{"formula": "Cl2 Cu1 O2 Pb2", "sg": "I4/mmm, tetragonal", "xc": "TPSS", "remark": "doubtful: it includes the strain energy of another functional's geometry", "energy of formation [eV/atom]": -0.99}
{"formula": "ordered CoGa0.5Al0.5", "sg": "P4/mmm, tetragonal", "case": "ε_biax = -1% in the (110) plane", "xc": "PBE+SOC", "computed band gap [eV]": 0.00}
{"formula": "As5 In6 Sb1", "sg": "Cm, monoclinic", "xc": "WC", "volume [Å³/atom]": 29.6}
{"formula": "ordered InP0.375As0.625", "sg": "Pm, monoclinic", "case": "ε_biax = +2% in the (001) plane", "xc": "hybrid DFT (HSE06)", "computed band gap [eV]": 0.48}